Computed values

| compound | symmetry | case | functional | N(E) within ~0.2 eV of E_F [states/eV per atom] |
|---|---|---|---|---|
| Ti2IrPtNi2Ga2 | #115 | at the lattice parameters of Ti2IrPtNi2Al2 | DFT (PBEsol) | 0.827 |
| Hf2IrSi2 (hafnium iridium silicide) | #12 | - | DFT-LDA | 0.478 |